a free-standing (001) film of 2 cation layers cut from tetragonal (P42/nmc) HfO2, indexed on a 3.6 × 3.6 × 5.2 Å cell, with 2 H2O taken up on each face per 25 Å² cell by r²SCAN+rVV10 (remark: not checked against measurements; it may have no barrier to the lower form; sensitive to the arrangement of H; only metastable) => absolute vacuum-level difference between the two surfaces 0.49 eV
free-standing 4-cation-layer film of hexagonal P-3m1 La2O3 with (0001) faces, indexed on a 3.9 × 3.9 × 6.1 Å cell, 2×2 cell, with 3 × (O replaced by NH) on each face per 53 Å² cell by PBEsol on r²SCAN+rVV10 geometries (remark: not checked against measurements; sensitive to the arrangement of H) => absolute vacuum-level difference between the two surfaces 0.00 eV
a free-standing (111) film of 5 cation layers cut from cubic (fluorite, Fm-3m) CeO2, with 3 HF taken up on each face per 51 Å² cell by r²SCAN on r²SCAN+rVV10 geometries (remark: not checked against measurements; sensitive to the arrangement of H) => absolute vacuum-level difference between the two surfaces 0.00 eV
freestanding Hf0.5Zr0.5O2 membrane with (211) faces and 5 cation layers, derived from the antipolar orthorhombic Pbca polymorph, indexed on a 10.0 × 5.2 × 5.1 Å cell, Hf and Zr in alternate planes, with 4 H2O taken up on each face per 90 Å² cell by r²SCAN+rVV10 (remark: not checked against measurements; sensitive to the arrangement of H) => absolute vacuum-level difference between the two surfaces 0.44 eV
substrate-free film of 6 cation layers cut parallel to (001) from crystalline GeO2 of the α-PbO2 structure type (Pbcn), indexed on a 4.3 × 5.3 × 4.8 Å cell, 2×1 cell, with 2 H2O taken up on each face per 46 Å² cell by r²SCAN+rVV10 (remark: not checked against measurements; sensitive to the arrangement of H) => absolute vacuum-level difference between the two surfaces 0.00 eV, ionisation potential shift relative to the clean slab (measured from the bulk valence band maximum, averaged over the two faces) -1.46 eV